DFT results

1. θ-Al2O3 [C2/m], S migration by the interstitial mechanism, path: the lowest for long-range travel along one line, charge -2: HSE06 hybrid DFT (remark: not checked against measurements) migration barrier 1.73 eV, migration volume (positive if pressure raises the barrier) 1.9 Å³, dE_m/dε for in-plane biaxial strain, (001) plane (ε > 0 in tension) -203 meV/%, change in migration barrier per unit tensile strain, uniaxial stress along [100] -179 meV/%
2. zincblende InP [F-43m], complex formed by a cadmium-for-indium substitution and a phosphorus-on-indium antisite (Cd_In–P_In), minimum-energy configuration at every charge state: HSE06 hybrid DFT CTL (0/-1) referenced to the valence band edge, cell volume changed hydrostatically by -1.5% 1.294 eV, defect level (0/-1) above E_v with -2% biaxial strain in the (001) plane, in the energetically preferred orientation 1.236 eV, thermodynamic transition level (0/-1) relative to the valence band maximum, uniaxial stress along [110] giving -1% strain, energetically preferred orientation 1.245 eV, thermodynamic transition level (0/-1) relative to the valence band maximum, uniaxial stress along [110] giving +1% strain, energetically preferred orientation 1.268 eV
3. first activated complex in the rupture of the Si–N bond of Si(NH₂)₂(OH)–NH₂ (a cluster mimicking silicon nitride) by H₂PO₄⁻ in aqueous medium, 3 further explicit waters, etchant at 1 mol/L, associative path; at this point: Si-O forms: ωB97M-V/SMD//B3LYP-D4 bond order (Wiberg) of the Si–N linkage to the departing fragment 0.51, IAO-derived charge of the silicon center 1.80 e, leaving N atom charge (IAO) -0.77 e, Si-O Wiberg bond order (forming bond) 0.12
4. amorphous 1:3:2 indium-gallium-zinc oxide, O atom (bonded to 3 Ga and 1 Zn; 2.67 Å from the defect) at an O vacancy with one H 3.9 Å away (charge -1; as H on metal; the missing O was bonded to 1 Ga and 3 Zn; the metals nearest to the vacant site are Ga at 1.6 Å, Zn at 1.6 Å, Ga at 2.0 Å, Ga at 3.2 Å and Ga at 3.3 Å): r2SCAN meta-GGA (remark: such values missed their lab check; a learned potential made the glass; it may ionize in a larger cell; metals trap two of the electrons, and in HSE06 such forms are almost never as stable as charge +1) C_Q(¹⁷O) -2.26 MHz, η (EFG) 0.53
5. rutile TiO2 [P42/mnm], Hg on Ti's site, net spin 0 μB at charge +2 and 1 μB at charge +1: HSE06 hybrid DFT (remark: one charge is never the lowest (negative U); depends on the cell's size; such values missed their lab check) luminescence band width at 0 K for capture of an electron by the defect with charge +2 0.58 eV
6. baddeleyite-type HfO₂, interstitial rhodium atom (Rhᵢ), charge 0, spin 1/2, about C1 symmetry, nucleus: O with 3 Hf at 2.10 to 2.14 Å and 1 Rh at 2.22 Å, 2.22 Å from the atom with the most spin: r2SCAN on HSE06 geometries (remark: this charge is never the stable one) site spin magnetisation (Voronoi-cell integration) 0.060 electrons
7. β-Ga₂O₃ [C2/m], complex formed by an aluminum-for-gallium substitution and a zinc-for-gallium substitution (Al_Ga–Zn_Ga), charge -1, on the Ga site with 6 O at 1.94 to 2.07 Å, atom: O with 1 Ga at 1.81 Å, 1 Al at 1.84 Å and 1 Zn at 2.03 Å, 1.8 Å from the defect: PBEsol ΔSCF on r2SCAN geometries (remark: such values missed their lab check) O 1s XPS chemical shift vs. the equivalent site in the defect-free crystal -0.84 eV, O 1s core-level binding energy shift relative to the average over O sites in the perfect crystal -1.06 eV
8. In₂O₃ with an amorphous structure, O atom (bonded to 4 In; 2.31 Å from the defect) at interstitial H (charge +1; as a hydroxyl; nearest metals In at 2.4 Å, In at 2.4 Å, In at 2.5 Å, In at 2.7 Å and In at 3.5 Å): r2SCAN meta-GGA (remark: not checked against measurements; a learned potential made the glass; the structure isn't a minimum in HSE06; without the cell's charged background, about 0.2 eV higher per unit of positive charge; with the core hole its sign may differ) O 1s binding energy shift without final-state effects, relative to the O average in the defect-free film -0.11 eV, O 1s binding energy shift in the initial-state approximation, relative to the same atom without the defect -0.11 eV
9. HfZrO4 [Pc], La on Zr's site next to Ta on Hf's site, polar orthorhombic phase, Hf and Zr in alternate (001) planes, charge -1, spin 1/2, about C1 symmetry, nucleus: O with 1 Hf at 2.07 Å, 2 Zr at 2.19 to 2.20 Å and 1 Ta at 2.30 Å, 2.3 Å from the atom with the most spin: HSE06 hybrid DFT (remark: the sign means little, as η is near 1) e²qQ/h for ¹⁷O 0.97 MHz, quadrupole asymmetry parameter 0.96
10. clean InAs(001)(2×4)-β2, reaction SiH4(g) → SiH3* + H* (dissociative adsorption) at the two atoms of one dimer (bare As and bare As), top dimer, 2.96 nm² surface cell: rev-vdW-DF2//r2SCAN+rVV10 (remark: r2SCAN+rVV10 missed its lab check on barriers) ΔE‡ (from the adsorbed state) 1.62 eV, E_TS relative to separated reactants 1.36 eV, reverse reaction barrier 1.24 eV, overall energy barrier (largest rise from any state to a later one) 1.62 eV
11. reaction Co(acac)2* + H* → Co(acac)* + Hacac* on Si-terminated CoSi2(111) precovered with 8.1 H per nm², 1.49 nm² cell, Hacac: acetylacetone (enol), acac: acetylacetonate: harmonic transition-state theory on RPBE//rev-vdW-DF2 (remark: the layer has a lower arrangement that the search missed; the barrier may be too high, as the path starts above the reactants' lowest state; DFT didn't follow the whole path; may be too fast, as any rise to the separated fragments isn't counted) lg(k_f/s⁻¹) at 200 °C, site-normalised, unit coverages 4.3, lg(k_f/s⁻¹) at 300 °C, site-normalised, unit coverages 6.1, lg(k_f/s⁻¹) at 400 °C, site-normalised, unit coverages 7.4
12. single nickel adatom at an A-type step, with its square microfacet, on Cu(111): transition-state theory on r2SCAN+rVV10 (remark: this method missed its lab check on barriers) step-down hop rate per path at 25 °C 38 s⁻¹, step-down hop rate per path at 100 °C 5700 s⁻¹, step-down hop rate per path at 250 °C 1.7e+06 s⁻¹, step-down hop rate per path at 400 °C 4e+07 s⁻¹